Computed values

a-In–Ga–Zn–O with cation ratio In:Ga:Zn = 2:1:1, O atom (of a hydroxyl; neighbours In at 2.24 Å (which has 6 O), In at 2.39 Å (5 O), In at 2.44 Å (6 O); H at 0.993 Å; 0.99 Å from the defect) at interstitial H (charge -1; as a hydroxyl; nearest metals In at 2.5 Å, In at 2.7 Å, Zn at 2.8 Å, Zn at 2.8 Å and In at 2.9 Å) / r²SCAN (remark: not checked against measurements; a learned potential made the glass; the structure isn't a minimum in HSE06; metals trap two of the electrons, and in HSE06 such forms are almost never as stable as charge +1; includes a lasting rearrangement of the glass; without the cell's charged background, about 0.2 eV higher per unit of positive charge; with the core hole its sign may differ) / initial-state O 1s binding-energy shift (relative to its element's mean in the defect-free film): 0.71 eV / initial-state O 1s binding-energy shift (relative to the same atom without the defect): 0.83 eV
gaseous BMe2, name: dimethylboron / r2SCAN-D4//ωB97X-D3(BJ) (remark: not checked against measurements) / vertical ionization energy: 7.39 eV / adiabatic electron affinity: -0.15 eV / anion vertical detachment energy: 0.08 eV
single iodine solute atom on a substitutional site 4.1 Å below the (111) surface of copper / BEEF-vdW on rescaled rev-vdW-DF2 geometries (remark: the same calculation in rev-vdW-DF2 missed its lab check on pure metals) / substitution energy (I taken from gaseous HI minus ½ H2, Cu returned to solid Cu): 2.47 eV
vapor-phase conversion of In(CH3)3 and CH3 into In(CH2)(CH3)2 and CH4 by an abstraction mechanism / ωB97M-V//ωB97X-D3(BJ) (remark: this method missed its lab check on activation energies) / activation enthalpy at 298 K (from separated reactants, doublet path): 50.4 kJ/mol
the reaction IrF6* → IrF5* + F* on Si-terminated IrSi(011) (axes b < a < c) / harmonic transition-state theory on RPBE//rev-vdW-DF2 (remark: it probably has a faster way to split; the saddle is mainly another motion than the bond's breaking) / log10 of the forward rate constant in s⁻¹ (200 °C): 9.3 / log10 of the forward rate constant in s⁻¹ (300 °C): 9.8 / log10 of the forward rate constant in s⁻¹ (400 °C): 10.2 / log10 of the backward rate constant in s⁻¹ (300 °C, per site at unit coverages): -9.9 / log10 of the reaction probability per collision from the gas (300 °C): 0.0
neutral Br atom interacting with a neutral Rh atom in vacuum, lowest electronic state found, relative to the separate atoms / scalar-relativistic CCSD(T) (remark: not checked against measurements) / interaction energy (1.6 Å apart): 7.970 eV / interaction energy (1.8 Å apart): 0.826 eV / interaction energy (2 Å apart): -1.967 eV / interaction energy (2.2 Å apart): -2.916 eV
aqueous conversion of [Ce(C3H3O4)(OH)(H2O)6]²⁺ (square antiprismatic, singlet, ligand bound by 1 carboxyl O, protonated at carboxyl O) to [Ce(C3H2O4)(H2O)7]²⁺ (tricapped trigonal prismatic, singlet, ligand bound by 2 carboxyl O), balanced by liquid water; ligand, in any protonation state: malonate / ωB97M-V/SMD//B3LYP-D4 with no outer waters (remark: not checked against measurements) / standard Gibbs energy change at 25 °C: 16.0 kJ/mol
orthorhombic hafnia (HfO2) [Pca2_1, orthorhombic], hafnium monovacancy, net spin 1 μB at charge -1 and 0 μB at charge -2 / r²SCAN (remark: from an extrapolated curve; such barriers missed their lab check, and real ones can be far lower) / classical capture barrier from the configuration-coordinate curves (hole capture at charge -2): 0.01 eV
a single Mo adatom on Co(0001) with Ga in a quarter of its top layer / transition-state theory on RPBE (remark: not checked against measurements; the added element's arrangement is assumed; the prefactor is assumed, and may be tenfold off) / rate per path of exchange with a surface atom (25 °C): 4e-09 s⁻¹ / rate per path of exchange with a surface atom (100 °C): 7.4e-05 s⁻¹ / rate per path of exchange with a surface atom (250 °C): 5.4 s⁻¹ / rate per path of exchange with a surface atom (400 °C): 2700 s⁻¹
the reaction MoONCl2* + H* → MoONCl* + HCl* on Mo/N-terminated β-Mo2N(001) / optB88-vdW//rev-vdW-DF2 (remark: this method puts whole depositions too far uphill) / reaction energy (each species adsorbed separately): 1.94 eV
SiO2(101) surface in the α-cristobalite phase with a silanol number of 4.9 OH/nm² (single silanols), etch step (*O)3Si(SH) + H2O(g) → (*O)2Si(OH)(SH) + *OH (H2O breaking the Si-O back bond), 1.63 nm² cell / rev-vdW-DF2//r2SCAN+rVV10 (remark: r2SCAN+rVV10 missed its lab check on barriers) / activation barrier (from the adsorbed state): 1.70 eV / transition-state energy (relative to the separated reactants): 1.18 eV / reverse barrier: 0.25 eV
bare, unpassivated (001) surface of the C54 polymorph of TiSi2, surface Ti atom (bonded to 8 Si, and to S of the adsorbate; level with the adsorbate-free surface's top heavy atom) beside intact adsorbed BuSH, coverage 0.64 per nm² / RPBE ΔSCF on r2SCAN+rVV10 geometries (remark: its lab check passed, but had no case like this; the thin slab distorts; the surface is metastable, as it has a lower form) / core-level Ti 2p3/2 binding-energy shift (relative to the substrate's own line): 0.47 eV
SiMe2(NMe2)2 adsorbed on β-Si3N4(0001) with 6.0 OH and 6.0 NH per nm², coverage 0.67 per nm², intact / HSE06-D3//r2SCAN+rVV10 (remark: not checked against measurements; the surface is metastable, as it has a lower form) / adsorption energy (negative if bound): -1.01 eV
surface-bound HF on silicon-terminated Mo3Si(110) / rev-vdW-DF2 (remark: this method missed its lab check on binding energies) / harmonic free energy of adsorption at 10 Pa (200 °C): 0.70 eV / harmonic free energy of adsorption at 10 Pa (300 °C): 0.89 eV / harmonic free energy of adsorption at 10 Pa (400 °C): 1.08 eV
Ru [P63/mmc], free-standing 1.07 nm thick (0001) film, 5 atomic layers, with 7.9 N atoms/nm² adsorbed in an ordered layer on the top face / RPBE on rescaled r2SCAN geometries (remark: this method missed its lab check on elements' work functions) / work function (mean of the top and bottom faces): 5.27 eV
hexagonal boron nitride, magnesium-hydrogen pair (Mg_B–H_i), at the measured lattice, charge 0, Cs symmetry / PBEsol / bond length H-N (at the defect): 1.038 Å / distance H···N (to the nearest acceptor that the defect's H faces): 2.139 Å